Simulation summary

Formula & Symmetry & Case & Functional & Distance from He to its nearest atom (at the core) [Å] & Löwdin charge of He (at the core) [e] & Distance of its best site from the core's centre [Å] & Excess Voronoi volume of its best site in the clean core [%] \\
\hline
niobium metal & Im$\bar{3}$m & He_i at the pure edge dislocation, b = (1/2)⟨111⟩,, Burgers vector 1/2⟨111⟩, line along ⟨112⟩, glide plane (110), one defect per 8.0 Å of line & DFT (PBEsol) & 2.01 & 0.18 & 1.6 & 4.8 \\